| compound | case | method | result |
|---|---|---|---|
| gaseous GeCl3(SMe) | name: trichloro(methanethiolato)germane | ωB97X-D3(BJ) | distance from the Ge centre to the nearest ligand Cl atom 2.115 angstrom; longest centre–ligand distance r_max(Ge–Cl) 2.128 angstrom; r(Ge-S) 2.164 angstrom; smallest Cl–Ge–Cl valence angle 106 degrees; widest angle at germanium between two Ge–Cl bonds 109 degrees; smallest Cl–Ge–S valence angle 109 degrees |
| gaseous GeCl2(NHMe2)⁻ | doublet, in loosely held pieces, anion of: dichloro(dimethylamine)germanium | ωB97X-D3(BJ) | minimum Ge-Cl distance 2.308 angstrom; r(Ge-N) 2.069 angstrom |
| gaseous GeCl3(acac) | name: (acetylacetonato)trichlorogermane | ωB97X-D3(BJ) | distance from the Ge centre to the nearest ligand Cl atom 2.134 angstrom; longest centre–ligand distance r_max(Ge–Cl) 2.179 angstrom; distance from the Ge centre to the nearest ligand O atom 1.847 angstrom; longest centre–ligand distance r_max(Ge–O) 2.008 angstrom; smallest Cl–Ge–Cl valence angle 97 degrees; widest angle at germanium between two Ge–Cl bonds 122 degrees |
| gaseous GeCl4(NH3) | - | PBE0-D3(BJ) | smallest Ge-Cl interatomic distance, central atom to ligand 2.161 angstrom; r_max(Ge–Cl), central atom to ligand 2.178 angstrom; Ge-N bond length (central atom to ligand) 2.220 angstrom; partial charge on the central Ge from IAO population analysis 1.03 e; net atomic charge of the central germanium atom by Bader partitioning 2.02 e |
| gaseous GeCl3(NEtMe) | name: trichloro(ethylmethylamino)germane | ωB97X-D3(BJ) | distance from the Ge centre to the nearest ligand Cl atom 2.122 angstrom; longest centre–ligand distance r_max(Ge–Cl) 2.138 angstrom; r(Ge-N) 1.795 angstrom; smallest Cl–Ge–Cl valence angle 106 degrees; widest angle at germanium between two Ge–Cl bonds 109 degrees; smallest Cl–Ge–N valence angle 110 degrees |
| gaseous GeCl3(OAc)⁺ | doublet, cation of: (acetato)trichlorogermane | ωB97X-D3(BJ) | distance from the Ge centre to the nearest ligand Cl atom 2.067 angstrom; longest centre–ligand distance r_max(Ge–Cl) 2.117 angstrom; distance from the Ge centre to the nearest ligand O atom 1.864 angstrom; longest centre–ligand distance r_max(Ge–O) 3.103 angstrom; smallest Cl–Ge–Cl valence angle 114 degrees; widest angle at germanium between two Ge–Cl bonds 117 degrees |
| gaseous GeCl3(OEt)⁻ | doublet, anion of: trichloro(ethoxy)germane | ωB97X-D3(BJ) | distance from the Ge centre to the nearest ligand Cl atom 2.242 angstrom; longest centre–ligand distance r_max(Ge–Cl) 2.383 angstrom; r(Ge-O) 1.793 angstrom; smallest Cl–Ge–Cl valence angle 101 degrees; widest angle at germanium between two Ge–Cl bonds 150 degrees; smallest Cl–Ge–O valence angle 95 degrees |
| gaseous GeCl3(OAc)⁻ | doublet, anion of: (acetato)trichlorogermane | ωB97X-D3(BJ) | distance from the Ge centre to the nearest ligand Cl atom 2.215 angstrom; longest centre–ligand distance r_max(Ge–Cl) 2.339 angstrom; distance from the Ge centre to the nearest ligand O atom 1.868 angstrom; longest centre–ligand distance r_max(Ge–O) 2.860 angstrom; smallest Cl–Ge–Cl valence angle 100 degrees; widest angle at germanium between two Ge–Cl bonds 157 degrees |
| gaseous GeCl3(OCH2CF3) | - | PBE0-D3(BJ) | smallest Ge-Cl interatomic distance, central atom to ligand 2.109 angstrom; r_max(Ge–Cl), central atom to ligand 2.120 angstrom; Ge-O bond length (central atom to ligand) 1.751 angstrom; partial charge on the central Ge from IAO population analysis 1.19 e; net atomic charge of the central germanium atom by Bader partitioning 2.13 e |
| gaseous GeCl3Br⁻ | doublet, anion of: bromotrichlorogermane | ωB97X-D3(BJ) | distance from the Ge centre to the nearest ligand Cl atom 2.213 angstrom; longest centre–ligand distance r_max(Ge–Cl) 2.319 angstrom; r(Ge-Br) 2.551 angstrom; smallest Br–Ge–Cl valence angle 101 degrees; widest Br–Ge–Cl angle 146 degrees; smallest Cl–Ge–Cl valence angle 100 degrees |
| gaseous GeCl2(SMe2) | - | PBE0-D3(BJ) | smallest Ge-Cl interatomic distance, central atom to ligand 2.237 angstrom; r_max(Ge–Cl), central atom to ligand 2.251 angstrom; Ge-S bond length (central atom to ligand) 2.576 angstrom; partial charge on the central Ge from IAO population analysis 0.45 e; net atomic charge of the central germanium atom by Bader partitioning 1.06 e |
| gaseous GeCl3(OtBu)⁻ | doublet, anion of: (tert-butoxy)trichlorogermane | ωB97X-D3(BJ) | distance from the Ge centre to the nearest ligand Cl atom 2.210 angstrom; longest centre–ligand distance r_max(Ge–Cl) 2.384 angstrom; r(Ge-O) 1.791 angstrom; smallest Cl–Ge–Cl valence angle 102 degrees; widest angle at germanium between two Ge–Cl bonds 148 degrees; smallest Cl–Ge–O valence angle 98 degrees |